- monoclinic MgBeCd4Se2Te4 (space group C2), +2% uniaxial strain along [010], other dimensions held: DFT-r2SCAN mean nearest-neighbour (NN) spacing 2.615 angstrom, shortest Cd nearest-neighbour distance 2.699 angstrom, longest Cd–neighbour distance in the first coordination sphere 2.841 angstrom
- CaZn2PBr3 (space group Pm): DFT-PBEsol volume per atom 26.5 A^3/atom
- MoCo2 (space group Immm): DFT-PBEsol (remark: without LO-TO splitting) highest optical phonon frequency at Γ 244 1/cm
- tetragonal MoCr7 (space group I4/mmm), -1% biaxial strain in the (001) plane: DFT-PBEsol (remark: without LO-TO splitting) highest optical phonon frequency at Γ 333 1/cm
- trigonal CaLaAg2As2 (space group P-3m1): WC density of states within about 0.2 eV of the Fermi energy 0.370 states/eV per atom
- Cu2ZnSiS2Se2 (space group Fmm2): DFT-r2SCAN electron effective mass 0.19 mₑ
- tetragonal Nb3Zn2 (space group I4/mmm): PBEsol+DMFT largest lasting magnetic moment of any d shell in the paramagnetic regime 0.111 μ_B, largest instantaneous d-shell magnetic moment 1.778 μ_B, quasiparticle mass enhancement 1/Z 1.095
- orthorhombic CdHgSTe (space group Pmm2), +1.6% biaxial strain in the (001) plane, other dimensions held: PBEsol0 (remark: doubtful: the run may have ended in a false, metastable or unconverged electronic or spin state) calculated band gap 0.19 eV
- monoclinic Cd4SnGeO8 (space group C2/m), +1% biaxial strain in the (010) plane: DFT-PBEsol volume per atom 13.4 A^3/atom
- tetragonal NaBaSF (space group P4/nmm): DFT-r2SCAN (remark: without LO-TO splitting) highest optical phonon frequency at Γ 322 1/cm
- orthorhombic La2Rh (space group Pnnm): DFT-r2SCAN enthalpy of formation -0.59 eV/atom
- Cs2Rb2CdP2 (space group R-3m): PET-MAD-S 1.6 (machine-learned potential) Hill shear modulus 5.16 GPa, aggregate Young's modulus Y (VRH) 13.82 GPa, C11 21.44 GPa, C12 11.33 GPa, C13 9.45 GPa, C33 25.81 GPa
- orthorhombic YNi4Ge (space group Cmmm): HISS volume per atom 13.6 A^3/atom
- orthorhombic CaHg2Cd2S5 (space group Imm2): r2SCAN-L enthalpy of formation -0.78 eV/atom
- rhombohedral La2TeH4 (space group R-3m): DFT-HSE06 electron effective mass 0.57 mₑ
- tetragonal SrCuTeF (space group P4/nmm): DFT (LDA) calculated band gap 1.38 eV
- Rh2ZnAl (space group Fm-3m), +2% uniaxial strain along [001]: HISS density of states within about 0.2 eV of the Fermi energy 0.201 states/eV per atom, mean Fermi velocity ⟨vF⟩ 10.81 10⁵ m/s, elastic strain energy 3.902 meV atom⁻¹, uniaxial stress (tension positive) 4.875 GPa
- triclinic Mg2PbGePAs3 (space group P1): DFT-PBEsol bulk modulus B 53 GPa
- Mg2SSe (space group R-3m), at 10 GPa: DFT-PBEsol volume per atom 16.8 A^3/atom
- PtPb2 (space group Fm-3m): DFT-r2SCAN density of states within about 0.2 eV of the Fermi energy 0.465 states/eV per atom, mean Fermi velocity ⟨vF⟩ 9.218 10⁵ m/s
- monoclinic CuAl7 (space group C2/m): DFT-r2SCAN density of states within about 0.2 eV of the Fermi energy 0.352 states/eV per atom
- orthorhombic ordered Hg0.5Zn0.5S (space group Pmn21): SevenNet-l3i5 (machine-learned potential) volume per atom 23.4 A^3/atom
- monoclinic LaSc2Br3At6 (space group Cm): PET-MAD-S 1.6+D3(BJ) (machine-learned potential) wavenumber of the lowest-lying optical phonon at the Brillouin zone centre (negative if imaginary) 20.19 1/cm
- tetragonal CuHg2AlS4 (space group I-42m): DFT-PBEsol volume per atom 21.4 A^3/atom
- tetragonal HfTi2Mg (space group P4/mmm): DFT-PBEsol wavenumber of the lowest-lying optical phonon at the Brillouin zone centre (negative if imaginary) 149.3 1/cm
- tetragonal BaAu5Zn (space group I-4m2): DFT-HSE06 enthalpy of formation -0.38 eV/atom
- monoclinic CoIrSb2Te2 (space group P21): DFT-r2SCAN electron effective mass 1.12 mₑ
- ZnTiTeO6 (space group P312): DFT-PBEsol Hill shear modulus 50.65 GPa, aggregate Young's modulus Y (VRH) 135.3 GPa, C11 276.2 GPa, C12 145.0 GPa, C13 73.48 GPa
- orthorhombic La2Ni3PdAs4 (space group C222): optB88-vdW (remark: doubtful: it includes the strain energy of another functional's geometry) energy relative to the composition-weighted average of LaNi2As2 and LaPd2As2 in their I4/mmm forms 15.74 meV atom⁻¹
- monoclinic SnWMoS6 (space group Cm): rVV10 (remark: doubtful: the gap is so narrow that the bands may be inverted) hole conductivity effective mass (directional harmonic mean) 0.698 mₑ
- rhombohedral CsBaSrO6I (space group R3): DFT-PBEsol unit-cell parameter a 6.105 angstrom, cell parameter along the c axis 17.18 angstrom, ρ 5.216 g cm⁻³, mean nearest-neighbour (NN) spacing 2.128 angstrom
- rhombohedral Sc2MgSe4 (space group R3m): DFT-HSE06 enthalpy of formation -1.65 eV/atom